Calculated properties

FeSe (P63/mmc, No. 194) by PET-OMat-S (machine-learned potential) (remark: doubtful: it includes the strain energy of another functional's geometry) → formation energy -0.03 eV atom⁻¹; vs observed: formation enthalpy = -75 kJ/mol (NiAs type, 298 K)
Cd6TeS3Se2 (Cm, No. 8), +1% biaxial strain in the (001) plane, other dimensions held by DFT (PBE) → theoretical band gap 0.43 eV